DFT results

[rev-vdW-DF2//r2SCAN+rVV10] amorphous HfO2 with 6.7 OH per nm², after replacing 6.7 OH per nm² by Br, reaction OH(surface) + HBr(g) → Br(surface) + H2O(g), 1.20 nm² cell (remark: not checked against measurements; a rebuilt layer, which a real surface needn't reach; one patch of a glass that a learned potential made): mean ΔE_rxn from zero up to this coverage = -0.08 eV, average reaction energy from 5.0 per nm² to this coverage = 0.37 eV
[rev-vdW-DF2] SiHCl2* → SiCl2* + H* on Rh(211) (remark: this method missed its lab check; the saddle is mainly another motion than the bond's breaking): barrier height from the adsorbed reactant to the transition state = 0.29 eV
[PBEsol ΔSCF on r2SCAN+rVV10 geometries] pristine InP(110), Br atom (bonded to In of the surface) of reacted HBr (split into Br (on In) and H (on P)), coverage 0.68 per nm² (remark: its lab check passed, but had no case like this; other products may be lower): Br 3d5/2 core-level binding energy (CLBE, from the surface's pre-adsorption vacuum level, aligned to one measured peak) = 72.93 eV
[PBEsol on r2SCAN geometries] Os in #194, Ir substituting for Os at the I2 intrinsic stacking fault on (0001) (remark: not checked against measurements): segregation energy at the site closest to the fault plane (negative = bound) = -0.178 eV
[r2SCAN with semicore states] amorphous In-Ga-Zn-O (In:Ga:Zn = 10:1:1), O atom (bonded to 3 In at 2.08 to 2.17 Å) (the lower in coupling of 2 such), defect-free, quenched sample 4 (remark: such values missed their lab check; a learned potential made the glass): ¹⁷O quadrupole coupling C_Q (eQV_zz/h) = 4.31 MHz
[r²SCAN] β-N4Si3, vanadium substitutional on silicon, in its lowest form at each charge (remark: not checked against measurements): (0/1−) thermodynamic transition level above the valence band edge = 2.37 eV, dε(0/-1)/dP, referenced to the VBM = 16 meV/GPa, pressure derivative of the (0/-1) level depth below the conduction-band minimum = -2 meV/GPa
[binary-encounter-Bethe (BEB) theory on Hartree-Fock orbitals with an ωB97M-V threshold] gaseous ZnEt2(py), name: diethyl(pyridine)zinc (remark: not checked against measurements): total electron ionization (EI) cross-section maximum = 26.2 Å², incident electron energy at maximum ionization cross section = 76 eV
[r²SCAN] RhSi in #62, silicon interstitial (Si_i) (remark: this method missed its lab check on diffusion in compounds): migration energy E_m (∥ b) = 0.46 eV, E_f + E_m for diffusion along [010], stoichiometric crystal at 300 °C = 3.41 eV, activation energy for migration along [001] = 0.46 eV, activation enthalpy for diffusion parallel to c, ΔH_f + ΔH_m, at stoichiometry and 300 °C = 3.41 eV
[PBE0-D3(BJ)/SMD//B3LYP-D4] Ge–Ge bond-breaking reaction between water and Ge(GeH3)(SiH3)(OH)-GeH3 (a cluster representing SiGe) under aqueous conditions, 3 further explicit waters, in pure water, direct path with no adduct (remark: this method missed its lab check; ωB97M-V's barriers for Ge and SiGe are far above those from measured etch rates): Gibbs free energy barrier at 25 °C (largest rise from the reactants or any preceding minimum) = 143.1 kJ mol⁻¹, log10 of the Eyring rate constant per bond (s⁻¹) in pure water at 25 °C = -12.3
[LAK on r2SCAN geometries] amorphous InGaZnO4, In atom (bonded to 5 O; 3.41 Å from the defect) at an O vacancy (charge 0; the missing O was bonded to 1 Ga and 3 Zn; nearest metals Zn at 1.7 Å, Zn at 1.8 Å, Ga at 1.8 Å, Zn at 2.6 Å and In at 3.4 Å) (remark: such values missed their lab check, which had only other elements; a learned potential made the glass): C_Q(¹¹⁵In) = -103 MHz
[r2SCAN+rVV10] clean Ge(001) 2×1, reaction Si2H6(g) → SiH3* + SiH3* (dissociative adsorption; the two halves go to the two atoms of one dimer) at whichever two nearby dimer atoms give the lowest path (bare Ge and bare Ge), 2.56 nm² cell: ΔE_ZPE of the intrinsic activation barrier (adsorbed state → TS) = -0.07 eV, zero-point vibrational contribution to the energy of the activated complex, relative to the separated reactants = -0.05 eV, change in zero-point energy on adsorption, before reaction = 0.02 eV, ZPE correction to the reaction energy, separated reactants → product = 0.04 eV
[harmonic transition-state theory on rev-vdW-DF2] N–Si bond scission of SiN* to N* + Si* over Ir(211) (remark: this method missed its lab check on barriers): log₁₀ of the forward rate constant k_f (s⁻¹) at 200 °C = 5.2, log₁₀ of the forward rate constant k_f (s⁻¹) at 300 °C = 6.6, log₁₀ of the forward rate constant k_f (s⁻¹) at 400 °C = 7.6, log10 of the reverse rate constant in s⁻¹ at 300 °C, per site at unit coverages = 1.2
[r2SCAN+rVV10//rev-vdW-DF2] surface reaction Mo(C2H5)F4* + H* ⟶ MoF4* + C2H6* on the Mo(110) slab (remark: the same calculation in rev-vdW-DF2 missed its lab check): E_a relative to separately adsorbed reactants = 1.16 eV
[r2SCAN+rVV10] a-Al2O3 slab with 7.2 surface OH per nm², reaction [C4H12NSi]* + Mo(cht)(CO)3 → [C4H12NSi]Mo(cht)(CO)2* + CO (Mo(cht)(CO)3 = tricarbonyl(cycloheptatriene)molybdenum) at a full inhibitor layer of bis(dimethylamino)dimethylsilane (bound by SiMe2(NMe2)2 + H* → SiC4H12N* + C2H7N; 1.8 per nm²), 1.11 nm² cell (remark: not checked against measurements; a spectator ligand has slipped on or left its metal; an unconfirmed saddle; one patch of a glass that a learned potential made; the slab has a lower form): transition-state energy referenced to the reactants at infinite separation = 1.13 eV, activation barrier from the adsorbed state = 1.80 eV
[HSE06 on r2SCAN geometries] amorphous oxide of In and Zn in the atomic ratio 1:5, O atom (bonded to 1 In and 3 Zn; 3.54 Å from the defect) at an O vacancy (charge +2; the missing O was bonded to 4 Zn; nearest metals Zn at 2.1 Å, Zn at 2.5 Å, Zn at 2.6 Å, Zn at 2.7 Å and Zn at 3.7 Å) (remark: such values missed their lab check; a learned potential made the glass; includes a lasting rearrangement of the glass): ¹⁷O quadrupole coupling C_Q (eQV_zz/h) = 3.54 MHz
[r²SCAN] H_O in the TiN(001)/m-ZrO2(010)/TiN(001) stack, 1.8 Å from the electrode's outer plane at interface 1, at a site bonded to 1 Ti + 2 Zr, 9.2×10¹³ per cm² (remark: one site in one model; the oxide holds a little charge at the Fermi level; only its sign was checked against measurements): Δφ_bn (positive if EWF rises) = -0.06 eV
[r2SCAN (VASP)] GaAs in F-43m, Sb on As's site at the coherent twin boundary on (111), a rotation twin, charge 0 (remark: not checked against measurements): segregation energy at the site closest to the fault plane (negative = bound) = -0.019 eV
[transition-state theory on HSE06-D3(BJ)//r2SCAN+rVV10] amorphous SiO2 with 4.1 OH per nm², reaction O-H* + Ru(EtCp)(dmpd) → O-Ru(EtCp)* + Hdmpd (Ru(EtCp)(dmpd) = (2,4-dimethylpentadienyl)(ethylcyclopentadienyl)ruthenium) at a full inhibitor layer of (dimethylamino)trimethylsilane (bound by SiMe3(NMe2) + H* → SiC3H9* + C2H7N; 2.8 per nm²), 1.45 nm² cell, gas at 10 Pa (remark: not checked against measurements; from a constrained structure, not a true saddle; one patch of a glass that a learned potential made; the slab has a lower form; with estimated vibrations): Arrhenius activation energy referenced to the adsorbed state at 250 °C = 2.89 eV, base-10 logarithm of the unimolecular rate constant from the adsorbed state in s⁻¹ at 250 °C = -14.5, log10 of the reverse rate constant in s⁻¹ at 250 °C = 8.1, base-10 logarithm of the reactive sticking coefficient, 250 °C = -28.6
[r²SCAN] GaN in P63mc, Cd on Ga's site at the I2 stacking fault on (0001), charge -1 (remark: not checked against measurements): dopant segregation energy at the site closest to the fault plane, taken from the side of the polar fault with the lower dopant energy, negative values meaning segregation is favored = 0.085 eV, dopant segregation energy at the most favorable site near the fault, taken from the side of the polar fault with the lower dopant energy, negative values meaning segregation is favored = 0.022 eV
[ωB97X-D3(BJ)] gaseous MoCl5(SMe2), name: pentachloro(dimethyl sulfide)molybdenum: minimum Mo–Cl distance between central atom and ligand = 2.237 Å, longest Mo–Cl distance from the central atom to a ligand = 2.306 Å, Mo–S separation = 2.603 Å, smallest chlorine–molybdenum–chlorine angle = 89 °, maximum Cl-Mo-Cl angle = 176 °, minimum Cl-Mo-S angle = 80 °
[HSE06] O-vacancy defect near the interface of an amorphous Al2O3 film on amorphous In3GaZn2O8, 1.2 Å into the amorphous Al2O3 from interface 1, at a site bonded to 3 Al (remark: one site in one model; one charge is only metastable; this method missed its lab check; includes rebonding): vertical CTL (0 → +1) referenced to the VBM of a-In3GaZn2O8 = 0.44 eV, ionic relaxation energy in charge state +1 after a vertical transition from charge state 0 = 2.43 eV, mass-weighted atomic displacement on charge capture or emission, ΔQ (+1/0) = 10.4 amu^½ Å
[DD-r2SCAN] 4H-CSi, silicon interstitial (Si_i), net spin 1 μB at charge +3 and 0 μB at charge +2 (remark: one charge is never the lowest (negative U)): (3+/2+) thermodynamic transition level above the valence band edge = 1.05 eV, (3+/2+) thermodynamic transition level below the conduction band edge = 2.45 eV
[r2SCAN+rVV10] bare Cu(111) surface, Zr atom (bonded to 4 I, and to 3 Cu of the surface) of intact adsorbed ZrI4, coverage 1.14 per nm²: min. Zr-I bond distance = 2.87 Å, largest bonded Zr–I distance = 2.94 Å, minimum Zr–Cu bond distance to the substrate = 2.40 Å, distance from Zr to the farthest surface Cu atom bonded to it = 3.23 Å, vertical distance above the highest heavy atom of the adsorbate-free surface = 2.2 Å
[ωB97X-D3(BJ)] gaseous PtF2, name: platinum difluoride: center-to-ligand Pt-F separation = 1.836 Å, F–Pt–F angle = 180 °